Simulation summary

At the rev-vdW-DF2 level, BuSH adsorbed on bare β-Mo2N(001) (coverage 0.69 × 10¹⁴ cm⁻², molecular state) (remark: the surface is metastable, as it has a lower form; at best metastable, as a reacted form is lower in r2SCAN+rVV10) shows a min. d(S–Mo), adsorbate S to surface Mo of 2.51 Å.
According to rev-vdW-DF2, PhSH adsorbed on bare Mo(110) (coverage 0.89 × 10¹⁴ cm⁻², molecular state) (remark: at best metastable, as a reacted form is lower in r2SCAN+rVV10) has a min. d(S–Mo), adsorbate S to surface Mo of 2.44 Å.